First-principles data

Q: What does DFT-r2SCAN give for an In atom (bonded to 4 O at 2.05 to 2.20 Å) in amorphous mixed oxide of indium, gallium and zinc in the atomic proportions 2:2:1 (quenched, defect-free, sample ID 7) (remark: such values missed their lab check, which had only other elements; a learned potential made the glass)?
A: The ¹¹⁵In C_Q is 300 MHz and the quadrupolar asymmetry is 0.49.

Q: What does DFT-r2SCAN give for an In atom (bonded to 5 O; to 6 O without the defect; 2.31 Å from the defect) at an O vacancy (charge 0; the missing O was bonded to 3 In and 1 Zn; nearest metals Zn at 1.9 Å, In at 2.0 Å, In at 2.1 Å, In at 2.3 Å and In at 3.7 Å) in amorphous mixed oxide of indium, gallium and zinc in the atomic proportions 4:1:1 (remark: such values missed their lab check, which had only other elements; a learned potential made the glass; it may ionize in a larger cell)?
A: The ¹¹⁵In C_Q is -188 MHz and the quadrupolar asymmetry is 0.85.

Task: estimate the LAK on r2SCAN geometries result for an In atom (neighbours O at 2.03, 2.13, 2.17 and 2.21 Å; H at 1.78 Å; nearest metal Zn at 3.01 Å; 1.78 Å from the defect) at an O vacancy holding one H (charge +1; as H on metal; the missing O was bonded to 3 In; nearest metals In at 2.0 Å, In at 2.1 Å, In at 2.3 Å, Zn at 3.1 Å and In at 3.1 Å) in InGaZnO4 in the amorphous phase (remark: such values missed their lab check, which had only other elements; a learned potential made the glass).
Answer: ¹¹⁵In C_Q 392 MHz and quadrupolar asymmetry 0.83

Task: estimate the r2SCAN with semicore states result for an In atom (bonded to 6 O at 2.14 to 2.29 Å) in amorphous ternary oxide containing indium and gallium in a mole ratio of 3 to 1 (quenched, defect-free, sample ID 3) (remark: such values missed their lab check, which had only other elements; a learned potential made the glass).
Answer: ¹¹⁵In C_Q -186 MHz

Task: estimate the LAK on r2SCAN geometries result for an In atom (bonded to 6 O; 3.50 Å from the defect) at interstitial H (charge -1; as H on metal; nearest metals Ga at 1.7 Å, In at 1.9 Å, Zn at 2.2 Å, Ga at 3.0 Å and In at 3.4 Å) in amorphous mixed oxide of indium, gallium and zinc in the atomic proportions 3:1:2 (remark: such values missed their lab check, which had only other elements; a learned potential made the glass; the structure isn't a minimum in HSE06; usually not the lowest form at this charge).
Answer: ¹¹⁵In C_Q -168 MHz

Q: What does LAK on r2SCAN geometries give for an In atom (with a share of the trapped electrons; neighbours O at 2.24, 2.31, 2.34, 2.36 and 2.47 Å; nearest metal Zn at 3.04 Å; 3.02 Å from the defect) at interstitial H (charge -1; as a hydroxyl; nearest metals In at 2.7 Å, In at 2.7 Å, In at 3.0 Å, In at 3.3 Å and In at 3.5 Å) in amorphous mixed oxide of indium, gallium and zinc in the atomic proportions 3:1:1 (remark: such values missed their lab check, which had only other elements; a learned potential made the glass; it may ionize in a larger cell; metals trap two of the electrons, and in HSE06 such forms are almost never as stable as charge +1)?
A: The ¹¹⁵In C_Q is -178 MHz and the quadrupolar asymmetry is 0.72.

Task: estimate the DFT-r2SCAN result for an In atom (bonded to 5 O; to 6 O without the defect; 2.59 Å from the defect) at an O vacancy holding two H (charge +2; as one H on metal and a hydroxyl; the missing O was bonded to 4 In; nearest metals In at 2.1 Å, In at 2.2 Å, In at 2.7 Å, In at 3.1 Å and In at 3.5 Å) in amorphous ternary oxide containing indium and zinc in a mole ratio of 2 to 1 (remark: such values missed their lab check, which had only other elements; a learned potential made the glass; the sign means little, as η is near 1).
Answer: ¹¹⁵In C_Q -160 MHz and quadrupolar asymmetry 0.92

Task: estimate the DFT-r2SCAN result for an In atom (bonded to 6 O; 3.76 Å from the defect) at interstitial H (charge -1; as H on metal; nearest metals In at 1.7 Å, Zn at 2.3 Å, Ga at 3.0 Å, In at 3.4 Å and In at 3.4 Å) in amorphous mixed oxide of indium, gallium and zinc in the atomic proportions 2:1:1 (remark: such values missed their lab check, which had only other elements; a learned potential made the glass; usually not the lowest form at this charge).
Answer: ¹¹⁵In C_Q -270 MHz and quadrupolar asymmetry 0.50

Q: What does HSE06 on r2SCAN geometries give for an In atom (bonded to 6 O; 2.32 Å from the defect) at an O vacancy (charge 0; the missing O was bonded to 2 In and 2 Ga; nearest metals In at 1.9 Å, Ga at 2.2 Å, In at 2.3 Å, Ga at 2.4 Å and In at 2.9 Å) in amorphous In-Ga-Zn oxide (In:Ga:Zn = 3:2:1) (remark: such values missed their lab check, which had only other elements; a learned potential made the glass)?
A: The ¹¹⁵In C_Q is 174 MHz.

Q: What does LAK on r2SCAN geometries give for an In atom (bonded to 4 O and 1 H; to 5 O without the defect; 1.83 Å from the defect) at an O vacancy holding one H (charge -1; as H on metal; the missing O was bonded to 2 In, 1 Ga and 1 Zn; nearest metals Ga at 1.8 Å, In at 1.9 Å, Zn at 2.6 Å, In at 3.0 Å and Ga at 3.6 Å) in amorphous mixed oxide of indium, gallium and zinc in the atomic proportions 1:3:2 (remark: such values missed their lab check, which had only other elements; a learned potential made the glass; it may ionize in a larger cell; metals trap two of the electrons, and in HSE06 such forms are almost never as stable as charge +1)?
A: The ¹¹⁵In C_Q is 181 MHz.

Q: What does LAK on r2SCAN geometries give for an In atom (bonded to 5 O; 3.63 Å from the defect) at interstitial H (charge -1; as a hydroxyl; nearest metals Zn at 2.0 Å, Zn at 2.2 Å, Zn at 2.6 Å, In at 2.6 Å and Zn at 2.7 Å) in amorphous ternary oxide containing indium and zinc in a mole ratio of 1 to 3 (remark: such values missed their lab check, which had only other elements; a learned potential made the glass; it may ionize in a larger cell; metals trap two of the electrons, and in HSE06 such forms are almost never as stable as charge +1)?
A: The ¹¹⁵In C_Q is 239 MHz.

Task: estimate the HSE06 on r2SCAN geometries result for an In atom (bonded to 6 O; to 5 O without the defect; 2.89 Å from the defect) at interstitial H (charge +1; as a hydroxyl; nearest metals Ga at 2.4 Å, In at 2.6 Å, In at 2.9 Å, In at 3.1 Å and In at 3.3 Å) in amorphous mixed oxide of indium, gallium and zinc in the atomic proportions 10:1:1 (remark: such values missed their lab check, which had only other elements; a learned potential made the glass; includes a lasting rearrangement of the glass).
Answer: ¹¹⁵In C_Q 83 MHz